Calculated properties

With PBEsol on r2SCAN geometries, we obtain for Bi substituting for As at the (110) antiphase boundary in cubic indium monoarsenide [F-43m] (after a lateral shift from the ideal structure, charge state 0) (remark: not checked against measurements; the reference site may not be converged) a segregation energy (on the site nearest the fault plane, negative if bound) of -0.215 eV.
Calculations on Sb on As's site at the intrinsic stacking fault on (111) in AlAs [F-43m] (charge 0) with PBEsol on r2SCAN geometries (remark: not checked against measurements) yield a segregation energy (on the site nearest the fault plane, negative if bound) of -0.015 eV.
Calculations on Ca on W's site at the top of the slip by 1/2[1-11] on (110) in W [Im-3m] with PBEsol on r2SCAN geometries (remark: not checked against measurements; the reference site may not be converged) yield a segregation energy (on the site nearest the fault plane, negative if bound) of -0.673 eV.
Calculations on the Li interstitial at the (4,4) quadruple Shockley stacking fault on the (0001) plane of hexagonal carborundum [P6_3mc] (4H polytype, Zhdanov stacking sequence running towards the silicon face, in the +1 charge state) with r2SCAN (VASP) (remark: not checked against measurements; uncertain by about 0.01 eV from the potential step across the fault) yield a segregation energy (on the lowest site in or beside the fault, negative if bound, from the side of the polar fault on which the guest's energy is lower) of 0.066 eV.
With HSE06 on r2SCAN geometries (VASP), we obtain for Zr_Si at the (111) extrinsic stacking fault in cubic elemental silicon [Fd-3m] (q = 0) (remark: not checked against measurements; a lower structure may be missing) a segregation energy (on the site nearest the fault plane, negative if bound) of -0.521 eV.
Calculations on hydrogen interstitial at a coherent twin boundary (CTB) lying on (111) in cubic elemental rhodium [Fm-3m] with RPBE on r2SCAN geometries (remark: not checked against measurements) yield a segregation energy (on the lowest site in the fault, negative if bound) of 0.012 eV.
Calculations on substitutional Ti solute on the Ga site at a coherent (111) twin boundary in cubic gallium(III) antimonide [F-43m] (rotation-type twin, total supercell charge +1) with PBEsol on r2SCAN geometries (remark: not checked against measurements) yield a segregation energy (on the site nearest the fault plane, negative if bound, from the side of the polar fault on which the guest's energy is lower) of -0.094 eV.
Calculations on Ti substituting for Ru at the unstable stacking fault for 1/3[1-100] slip on (0001) in hexagonal elemental ruthenium [P6_3/mmc] with PBEsol on r2SCAN geometries (remark: not checked against measurements) yield a segregation energy (on the site nearest the fault plane, negative if bound) of -0.361 eV.
With RPBE on rescaled rev-vdW-DF2 geometries, we obtain for Co/Si-terminated CoSi(100) with one Co atom 0.1 Å below the surface replaced by Ni (remark: the same calculation in rev-vdW-DF2 missed its lab check on pure metals) a segregation energy (from the like site 4.3 Å deep, negative if this site is favored) of -0.36 eV.
Calculations on Sn on N's site at the intrinsic stacking fault on (111) in AlN [F-43m] (charge -1) with r2SCAN (VASP) (remark: not checked against measurements; uncertain by about 0.02 eV from the potential step across the fault) yield a segregation energy (on the site nearest the fault plane, negative if bound, from the side of the polar fault on which the guest's energy is lower) of 0.602 eV and a segregation energy (on the lowest site near the fault, negative if bound, from the side of the polar fault on which the guest's energy is lower) of 0.144 eV.
With r2SCAN, we obtain for substitutional Hf on the Pt site at the (111) intrinsic stacking fault in cubic platinum [Fm-3m] (remark: not checked against measurements) a segregation energy (on the site nearest the fault plane, negative if bound) of -0.123 eV and a segregation energy (on the lowest site near the fault, negative if bound) of -0.130 eV.
Calculations on Zn on In's site at the intrinsic stacking fault on (111) in InSb [F-43m] (charge -1) with r2SCAN (VASP) (remark: not checked against measurements; uncertain by about 0.005 eV from the potential step across the fault) yield a segregation energy (on the site nearest the fault plane, negative if bound, from the side of the polar fault on which the guest's energy is lower) of 0.040 eV and a segregation energy (on the lowest site near the fault, negative if bound, from the side of the polar fault on which the guest's energy is lower) of 0.017 eV.
With r2SCAN (VASP), we obtain for substitutional Sc solute on the Ga site at a coherent (111) twin boundary in cubic gallium monophosphide [F-43m] (rotation-type twin, total supercell charge 0) (remark: not checked against measurements) a segregation energy (on the site nearest the fault plane, negative if bound) of -0.046 eV, a segregation energy (on the lowest site near the fault, negative if bound) of -0.065 eV and a change in the fault energy per 1% of sites (of the Ga sites, estimated for a dilute random solution) of -1.0 mJ/m².
With PBEsol on rescaled r2SCAN geometries (VASP), we obtain for substitutional C on the P site at the (111) intrinsic stacking fault in cubic aluminum monophosphide [F-43m] (q = -1) (remark: not checked against measurements; uncertain by about 0.005 eV from the potential step across the fault) a segregation energy (on the site nearest the fault plane, negative if bound, from the side of the polar fault on which the guest's energy is lower) of 0.030 eV and a segregation energy (on the lowest site near the fault, negative if bound, from the side of the polar fault on which the guest's energy is lower) of 0.013 eV.
Calculations on Zn substituting for Au at the unstable stacking fault for 1/6[11-2] slip on (111) in cubic gold [Fm-3m] with PBEsol on r2SCAN geometries (remark: not checked against measurements) yield a segregation energy (on the site nearest the fault plane, negative if bound) of -0.005 eV and a segregation energy (on the lowest site near the fault, negative if bound) of -0.015 eV.
Calculations on Ta on Mo's site at the coherent twin boundary on (112) in Mo [Im-3m] with PBEsol on r2SCAN geometries (remark: not checked against measurements) yield a segregation energy (on the site nearest the fault plane, negative if bound) of 0.035 eV.
Calculations on Cr substituting for Al at the (110) antiphase boundary in cubic nickel monoaluminide [Pm-3m] (R = 1/2[1-11], after in-plane sliding away from the ideal structure) with RPBE on r2SCAN geometries (remark: not checked against measurements) yield a segregation energy (on the site nearest the fault plane, negative if bound) of -0.077 eV.
With HSE06 on r2SCAN geometries (VASP), we obtain for P_Ge at the (111) extrinsic stacking fault in cubic germanium [Fd-3m] (q = +1) (remark: not checked against measurements) a segregation energy (on the site nearest the fault plane, negative if bound) of -0.017 eV and a segregation energy (on the lowest site near the fault, negative if bound) of -0.017 eV.
With PBEsol on rescaled r2SCAN geometries (VASP), we obtain for S on Sb's site at the intrinsic stacking fault on (111) in AlSb [F-43m] (charge +1) (remark: not checked against measurements; uncertain by about 0.005 eV from the potential step across the fault) a segregation energy (on the site nearest the fault plane, negative if bound, from the side of the polar fault on which the guest's energy is lower) of 0.002 eV.
With r2SCAN, we obtain for Mn on In's site at the inversion domain boundary of the type IDB* on (10-10) in InN [P63mc] (charge -1) (remark: not checked against measurements; the charge may not stay on the guest) a segregation energy (on the site nearest the fault plane, negative if bound) of -0.063 eV.
Calculations on Sc substituting for Ga at the I1 intrinsic stacking fault on (0001) in hexagonal gallium mononitride [P6_3mc] (q = 0) with PBEsol on r2SCAN geometries (remark: not checked against measurements) yield a segregation energy (on the site nearest the fault plane, negative if bound) of 0.014 eV and a segregation energy (on the lowest site near the fault, negative if bound) of 0.003 eV.
With BEEF-vdW on rescaled rev-vdW-DF2 geometries, we obtain for As_Nb in NbSi2(10-12) (Si-terminated, site depth 0.7 Å) (As displaced from the lattice site after relaxation) (remark: the same calculation in rev-vdW-DF2 missed its lab check on pure metals; reference state: metastable, as a structure with a displaced host atom lies lower) a segregation energy (from the like site 4.1 Å deep, negative if this site is favored) of -2.86 eV.
Calculations on Cl in place of one Ti atom 2.2 Å below the TiN(100) surface (Cl displaced from the lattice site after relaxation) with r2SCAN+rVV10 on rescaled rev-vdW-DF2 geometries (remark: the same calculation in rev-vdW-DF2 missed its lab check on pure metals; metastable, as the impurity lies over 1 eV lower away from the site; reference state: run without spin, though it may be magnetic) yield a segregation energy (from the like site 4.2 Å deep, negative if this site is favored) of 0.81 eV.
Calculations on substitutional Fe solute on the Al site at a coherent (111) twin boundary in cubic aluminium [Fm-3m] with r2SCAN (remark: not checked against measurements; the reference site may not be converged) yield a segregation energy (on the site nearest the fault plane, negative if bound) of 0.013 eV and a segregation energy (on the lowest site near the fault, negative if bound) of 0.005 eV.